DFT results

Task: estimate the RPBE//rev-vdW-DF2 result for the reaction Ru(CH2CHCHCH2)(PhEt)* → Ru(CH2CHCHCH2)* + PhEt* on Ru(10-15) precovered with 5.9 NH per nm² (1.69 nm² cell, PhEt: ethylbenzene) (remark: the barrier may be far too high, as the path may not begin at the reactant's lowest pose; the layer rearranges into a higher form than its reference, and a lower one may exist; the search may have missed a lower arrangement of the layer).
Answer: saddle-point energy with respect to the gaseous reactant 0.82 eV

Q: What does HSE give for a near-interface O vacancy with 2 N substituted for 2 O beside it, for amorphous SiO2 on amorphous InGaZnO4 (2.2 Å from interface 1 on the amorphous InGaZnO4 side) (remark: one site in one model)?
A: The net spin magnetic moment in charge state +2 is 2 Bohr magnetons and the maximum Hirshfeld spin moment on a single atom (N), charge state +2 is 0.79 Bohr magnetons.

Q: What does optB88-vdW//rev-vdW-DF2 give for SiCl4 adsorbed on Si-terminated TaSi2(10-12) precovered with 6.5 CH3O per nm² (1.53 nm² cell) (remark: the same calculation in rev-vdW-DF2 missed its lab check on clean surfaces)?
A: The adsorption energy E_ads (negative = bound) is -0.44 eV and the ΔE_ads relative to the clean surface (positive = weaker adsorption) is 0.08 eV.

Q: What does r2SCAN+rVV10 give for F2 on the bare (111) surface of bixbyite In2O3 (not dissociated, surface concentration 0.56E14 cm-2) (remark: at best metastable, as a reacted form is lower in r2SCAN+rVV10)?
A: The substrate deformation energy E_def,sub is 0.07 eV, the molecular deformation energy on adsorption is 0.34 eV, the interaction energy of adsorbate and substrate frozen in their adsorbed geometries is -0.79 eV, the nonlocal vdW term of the adsorption energy is -0.11 eV, the change in zero-point energy upon adsorption is 0.01 eV and the maximum adsorbate vibrational wavenumber (harmonic approximation) is 559 1/cm.

Task: estimate the r²SCAN result for a hydroxyl's H at an O vacancy holding two H (charge +2) in amorphous In-Ga oxide (In:Ga = 2:1) (remark: such values missed their lab check, which had only other elements; a learned potential made the glass; some sites include a lasting rearrangement of the glass).
Answer: arithmetic mean of the ²H C_Q magnitudes at 8 sites 0.213 MHz, lower end of the range of ²H C_Q magnitudes at 8 sites 0.142 MHz, largest absolute ²H quadrupole coupling constant C_Q among 8 sites 0.302 MHz and 1σ variation over 8 sites in the unsigned ²H NMR quadrupolar coupling C_Q 0.062 MHz

Task: estimate the PBEsol on HSE06 geometries result for C on O's site next to Zr on Hf's site in monoclinic HfO2 (P21/c) (charge +3, spin 1/2, on the O site with 3 Hf at a mean 2.08 Å, about C1 symmetry, nucleus: O with 1 C at 1.38 Å, 1 Hf at 2.19 Å and 1 Zr at 2.22 Å, 1.38 Å from the atom with the most spin).
Answer: ¹⁷O Fermi contact term -4.40 MHz, ¹⁷O anisotropic hfi parameter (A∥ − a)/2 -18.2 MHz, ¹⁷O C_Q -6.79 MHz and Voronoi spin population of the atom 0.112 electrons

Task: estimate the r2SCAN on HSE06 geometries result for Ru on Al's site in wurtzite AlN (P63mc) (charge -2, spin 3/2, about C3v symmetry, nucleus: Al with 4 N at 1.82 to 1.91 Å, 3.27 Å from the atom with the most spin, mean of 3 alike) (remark: the isotropic part lacks core polarization).
Answer: isotropic ²⁷Al HFCC 2.41 MHz and ²⁷Al anisotropic hyperfine constant b (A∥ = a + 2b) 0.40 MHz

Q: What does RPA@PBEsol//r2SCAN+rVV10 give for MoOCl4 on a distorted clean cubic TaN(100) surface (not dissociated, surface concentration 0.65E14 cm-2) (remark: not checked against measurements; partly dissociated, with a bond stretched by over 18%; the thin slab distorts; the surface is metastable, as it has a lower form; at best metastable, as a reacted form is lower in r2SCAN+rVV10)?
A: The adsorption energy (negative if bound) is -7.26 eV.

Task: estimate the r2SCAN on HSE06 geometries result for the point defect Pt(Ti) in tetragonal STO (I4/mcm, tetragonal) (charge +1, spin 1/2, about C1 symmetry, nucleus: O with 1 Pt at 1.95 Å, 1 Ti at 2.01 Å and 2 Sr at 2.65 to 2.69 Å, 1.95 Å from the atom with the most spin) (remark: some of the distortion may be the host's own).
Answer: ¹⁷O C_Q -6.63 MHz and Voronoi spin population of the atom 0.093 electrons

Task: estimate the transition-state theory with Eckart tunneling on PW6B95-D3(BJ)//ωB97X-D3(BJ) result for InCl3 + BBr3 → InBrCl2 + BBr2Cl (gas-phase ligand exchange) (remark: not checked against measurements; overstated, as the saddle lies below the reactants).
Answer: log10 k_HPL at 100 °C (k in cm³/molecule/s) -12.2, log10 k_HPL at 200 °C (k in cm³/molecule/s) -12.8, log10 k_HPL at 300 °C (k in cm³/molecule/s) -13.2 and log10 k_HPL at 400 °C (k in cm³/molecule/s) -13.4

Q: What does r2SCAN ΔSCF on r2SCAN+rVV10 geometries give for a C atom (in C6H16HfN2; bonded to 3 H and N; one of 2 alike) of the adsorbed product of the step O-H* + O-Hf(NEtMe)3* → (O)2Hf(NEtMe)2* + HNEtMe (earlier: Hf(NEtMe)4 binds at O-H and loses NEtMe as HNEtMe) on amorphous Ta2O5 with a surface OH density of 4.7 nm⁻² (at a coverage of 0.79/nm²) (remark: its lab check passed, but had no case like this; one small patch, and a learned potential made the glass; the surface is metastable, as it has a lower form; the product may have lower forms)?
A: The BE(C 1s) relative to E_vac of the surface prior to adsorption (single-line experimental calibration) is 290.35 eV.

Task: estimate the rev-vdW-DF2 result for the reaction AlH3(N(CH3)3)* → AlH3* + N(CH3)3* on Rh(111) precovered with 1.3 hfac per nm² (1.57 nm² cell, hfac: hexafluoroacetylacetonate) (remark: this method missed its lab check on clean surfaces' barriers; the clean surface was searched harder than the layer; only an estimate, as no saddle converged; the clean surface's value is doubtful; the clean surface's cell may differ in width).
Answer: E_TS(covered) − E_TS(clean), both relative to the gas phase 0.60 eV

Q: What does GGA-PBEsol give for diffusion of the Zr(Y)-V(Y) complex in cubic yttria (Ia-3, cubic) (path: the lowest for long-range travel, charge -2) (remark: a rival form or path lies close; not checked against measurements)?
A: The migration volume (positive if pressure raises the barrier) is 5.2 Å³, the lowest slope of migration energy vs. tensile biaxial strain in the (001) plane among hop orientations is -232 meV/%, the strain derivative of the migration barrier for biaxial strain in the (001) plane (tensile positive), maximum over orientations is 79 meV/%, the minimum strain derivative of the migration barrier over orientations, uniaxial stress along [110] (tensile strain positive) is -146 meV/% and the highest change in migration barrier per unit tensile strain over all orientations, uniaxial stress along [110] is 49 meV/%.

Task: estimate the GGA-PBEsol result for perovskite SrTiO3 with 4 Sr replaced by Ba in a supercell of 8 formula units (one quasi-random cell, (111) film clamped to the lattice of SrRuO3, space group Cc) (remark: not checked against measurements; for one orientation of the dopants).
Answer: lowest zone-center optical phonon frequency of the 40-atom cell without LO-TO splitting 97 1/cm and highest optical phonon frequency at q = 0 (40-atom cell, no non-analytical correction) 811 1/cm

Q: What does HSE06 on r2SCAN+rVV10 geometries give for monoclinic (P21/c) Hf0.5Zr0.5O2 with Si on 3.12% of the cation sites and Ce on 3.12% of the cation sites (stress-free, one quasi-random Hf15Zr15SiCeO64 cell) (remark: not checked against measurements)?
A: The relative energy (polar Pca2_1 phase = 0) is -61.8 meV per formula unit.

Task: estimate the r²SCAN result for a Zn atom (bonded to 4 O; 3.84 Å from the defect) at interstitial H (charge -1; as H on metal; nearest metals Zn at 1.6 Å, Zn at 1.8 Å, Zn at 2.7 Å, Zn at 3.0 Å and Ga at 3.1 Å) in amorphous In-Ga-Zn oxide (In:Ga:Zn = 1:1:4) (remark: such values missed their lab check; a learned potential made the glass; usually not the lowest form at this charge).
Answer: ⁶⁷Zn quadrupolar coupling constant C_Q -19.7 MHz and electric field gradient asymmetry parameter 0.34

Task: estimate the GGA-PBEsol result for diffusion of the N self-interstitial along the Σ5 (310)[001] symmetric tilt grain boundary in rock-salt TiN (remark: not checked against measurements).
Answer: energy change on moving the defect from bulk TiN to the boundary (negative if energetically favourable) -3.73 eV

Task: estimate the LAK on r2SCAN geometries result for an O atom (bonded to 3 In; 3.55 Å from the defect) at an O vacancy holding one H (charge +1; as H on metal; the missing O was bonded to 4 In; nearest metals In at 1.9 Å, In at 2.3 Å, In at 2.6 Å, In at 2.8 Å and In at 3.3 Å) in amorphous indium-gallium oxide (3:1 In:Ga) (remark: such values missed their lab check; a learned potential made the glass).
Answer: oxygen-17 quadrupolar coupling C_Q 6.13 MHz

Q: What does RPBE//r2SCAN+rVV10 give for the etch reaction HfF4(s) + 3 Hacnac(g) → HfF(acnac)3(g) + 3 HF(g) (acnac = 4-iminopent-2-en-2-olate) of bulk HfF4 (C2/c) (remark: only r2SCAN+rVV10 has a lab check's verdict)?
A: The total reaction energy per atom removed is 2.00 eV.

Q: What does r2SCAN molecular dynamics give for a primary knock-on carbon atom in silicon carbide (P63mc, hexagonal) (one simulation of a 67.5 eV primary knock-on atom with 4 bonds to Si on one of the crystallographically distinct 4H sites, supercell of 192 atoms at 0 K, launched in the [0.01 0.04 -0.05 1] direction, 69° from head-on to a bonded atom, along a line missing the silicon atom 3.1 Å ahead by 0.1 Å)?
A: The E_kin of the PKA at 2.4 fs is 63.58 eV, the E_kin of the PKA at 3.44 fs is 60.90 eV, the E_kin of the PKA at 4.86 fs is 55.24 eV, the E_kin of the PKA at 7.12 fs is 22.78 eV, the E_kin of the PKA at 10.87 fs is 9.31 eV and the E_kin of the PKA at 16.29 fs is 11.94 eV.

Task: estimate the PBEsol ΔSCF on HSE06 geometries result for an Al atom (bonded to 1 O at 1.81 Å and 3 N at 1.89 to 1.91 Å; bonded to the added O; 1.7 Å into the Al0.25Ga0.75N from the interface at the N face (000-1) of Al0.25Ga0.75N) at an N dangling bond (backed by two Ga and one Al) with O in place of the N (charge 0; 1.2 Å into the Al0.25Ga0.75N from the interface at the N face (000-1) of Al0.25Ga0.75N) in a stack of Al2O3 on Al0.25Ga0.75N(0001) (remark: atoms' shifts narrowly missed their lab check; one small model of the interface; the glass has partly ordered; the frozen core made Al's shifts 12% off in test molecules).
Answer: Al 2p core-level shift relative to the same atom in the defect-free structure 0.23 eV, initial-state contribution to the Al 2p core-level shift relative to the same atom without the defect 0.18 eV and final-state contribution to the Al 2p core-level shift relative to the same atom without the defect 0.05 eV

Task: estimate the rev-vdW-DF2 result for the reaction Ti(N(CH3)2)2Cl2* → Ti(CH3NCH2)(N(CH3)2)Cl2* + H* on Si-terminated C54-TiSi2(111) precovered with 13.9 H per nm² (surface cell area 1.36 nm²) (remark: the surface itself rearranges; may include a further rebuilding of the surface).
Answer: d_TS(C-H), breaking bond 1.99 Å, imaginary frequency of the transition state (magnitude, rigid slab) 97 1/cm, q_Bader(ads) at the TS -0.33 e and E_ZPE(TS) − E_ZPE(IS) -0.15 eV

Task: estimate the ωB97X-D3(BJ) result for the gas-phase reaction Al(C2H5)2I + HI → Al(C2H5)I2 + C2H6.
Answer: newly formed Al–I bond distance in product 1 2.45 Å, Mayer bond order (MBO) of the newly formed Al–I bond in the first product 1.23, charge on Al in the first product from Hirshfeld population analysis 0.43 e, interatomic distance R(H-C) of the newly created bond in the second product 1.10 Å and Mayer bond order of the new H-C bond in the second product 0.98

Q: What does HSE give for Ga(Si)-Al(Si) in diamond cubic silicon (Fd-3m, cubic) (net spin moment: 0 μB for charge 0, 1 μB for charge -1)?
A: The generalised configuration coordinate offset ΔQ between the 0 and -1 charge states is 2.08 amu^½ Å and the maximum displacement of any atom between the q = 0 and q = -1 geometries is 0.22 Å.